We ran HSE06 hybrid DFT on BaCaSr<sub>4</sub>In<sub>2</sub>O<sub>2</sub> in I4/mmm, tetragonal and found that its E$_{form}$ is -1.31 eV/atom.

We ran PET-OMAD-S (machine-learned potential) on Mg3HfZr5 in Cm and found that its S-wave velocity of the polycrystalline material is 2.064 km s⁻¹ and its θ$_{D}$ from the mean sound velocity is 244.2 K.

When trigonal BeLiKTe$_{2}$ in P3m1 is calculated with vdW-DF3-opt2, the electron band mass is 0.21 m_e.

We ran BLYP on tetragonal Pd$_{4}$Ag$_{4}$Ge in I4/mmm (cell parameters taken from Cu$_{4}$Ag$_{4}$Ge) (remark: doubtful) and found that its average DOS within approximately ±0.2 eV of the Fermi level is 0.380 states/eV per atom.

When tetragonal AgZn$_{3}$Ca$_{8}$ in P422 is calculated with r2SCAN meta-GGA, the volume per atom is 31.0 Å^3/atom.

When hexagonal La2O3 in P-3m1 (+2.4% biaxial strain in the (10-10) plane) is calculated with r2SCAN meta-GGA, the energy relative to the unstrained structure is 6.143 meV/atom and the mean in-plane stress σ$_{∥}$ (positive = tensile) is 2.602 GPa.

When rhombohedral Al$_{2}$RaBr$_{6}$ in R3 is calculated with rVV10, the minimum optical phonon frequency ω$_{min}$ at the Γ point (imaginary modes negative) is 23.13 1/cm.

When trigonal Al$_{4}$N$_{2}$PAs in P3m1 is calculated with HSE06 hybrid DFT (remark: doubtful: it includes the strain energy of another functional's geometry), the E$_{form}$ is -0.71 eV/atom.

When orthorhombic AlInPSb in Pmm2 (at p = 1 GPa) is calculated with B3PW91, the computed E$_{g}$ is 1.30 eV.

We ran WC on orthorhombic PtRh$_{5}$ in Cmmm (remark: doubtful: it includes the strain energy of another functional's geometry) and found that its E$_{form}$ is -0.01 eV/atom.

We ran HSE06 hybrid DFT on low-cristobalite AlPO4 in C2221 and found that its computed minimum direct energy gap is 7.370 eV and its relative energy E$_{rel}$ (reference: Cmcm structure) is -103.4 meV/atom.

When orthorhombic CoLuC$_{2}$ in Amm2 is calculated with r2SCAN meta-GGA, the average DOS within approximately ±0.4 eV of the Fermi level is 0.391 states/eV per atom and the maximum phonon frequency at Γ (simulation cell) is 1331 1/cm.

When MgYPt2 in Fm-3m is calculated with vdW-DF-C09 (remark: doubtful: it includes the strain energy of another functional's geometry), the E$_{form}$ is -1.03 eV/atom.

We ran CAM-B3LYP+SOC on Ag2HgSnSTe3 in Cm (at 2 GPa) and found that its volume per atom is 30.6 Å^3/atom.

We ran MACE-MPA-0 (machine-learned potential) on cubic SnHf$_{3}$H in Pm$\bar{3}$m and found that its incompressibility is 146 GPa.

When monoclinic Y$_{4}$PAsBiSb in P2/m is calculated with DFT (PBEsol) (remark: without LO-TO splitting), the maximum zone-center phonon frequency (no LO-TO splitting) is 259 1/cm.